antipolar orthorhombic Pbca ZrO<sub>2</sub> with cation fractions of 6.25% silicon and 6.25% tin, 0 GPa, Zr<sub>28</sub>Si<sub>2</sub>Sn<sub>2</sub>O<sub>64</sub> quasirandom supercell, single configuration by r²SCAN+rVV10 (remark: not checked against measurements; the monoclinic phase is strongly distorted; a more distorted form of the stress-free monoclinic phase is lower) -> energy relative to the monoclinic phase 46.5 meV per formula unit